{"compound": "low-cristobalite SiO2(101) (single-silanol coverage: 4.9 nm⁻²)", "system": "band of the Si-O stretch of OH bonded to Si (mixed with the bend of OH bonded to Si; motion of the slab's own bonds; 5 modes per cell) at the reacting site before the step O-H* + Hf(MeCp)2Me(OMe) → O-Hf(MeCp)Me(OMe)* + MeCpH, 1.6 nm² cell", "method": "PBEsol", "remark": "such values missed their lab check in r2SCAN+rVV10", "harmonic wavenumber (intensity-weighted mean) [cm-1]": 905}